First-principles data

PBE+D3(BJ) predicts that a Bi substitutional on Sb (Bi_{Sb}) in Ga₃PAsSb (space group P3m1) (site fraction 1/4) has a density of states within about 0.4 eV of the Fermi level of 0.061 states/eV per atom. DFT (PBEsol) predicts that a Sb substitutional on Se (Sb_{Se}) (site 2 of 3) in ordered CuS₀.₅Se₀.₅ (space group P3m1) (dopant: Sb, 16.7%) has a density of states within about 0.4 eV of the Fermi level of 0.328 states/eV per atom. DFT (PBE) gives a neutral vacant Se site (Va_{Se}) (site 7 of 7) in Hf₃TaSe₇Te (space group P3m1) (36 atoms per supercell) a density of states within about 0.4 eV of the Fermi level of 0.404 states/eV per atom. DFT (PBEsol) predicts that SrCuSb (space group P6₃/mmc) (remark: doubtful) has a density of states within about 0.4 eV of the Fermi level of 0.096 states/eV per atom. r2SCAN meta-GGA gives an As substitutional on Si (As_{Si}) (5-fold site) in LaIrSi₃ (space group I4mm) (site fraction 1/15) a density of states within about 0.4 eV of the Fermi level of 0.293 states/eV per atom. WC gives a neutral vacant Ir site (Va_{Ir}) in TiIrSi₂ (space group P2₁/m) (32 atoms per supercell) a density of states within about 0.4 eV of the Fermi level of 0.515 states/eV per atom. DFT (PBE) predicts that a P substitutional on C (P_{C}) (site 3 of 4) in ordered Sn₀.₂₅Ge₁.₇₅C (space group P3m1) (dopant: P, 8.33%) has a density of states within about 0.4 eV of the Fermi level of 0.152 states/eV per atom. DFT (PBE) gives N substituting for C in TiMoC (space group P3m1) (1 in 9) a density of states within about 0.4 eV of the Fermi level of 0.570 states/eV per atom.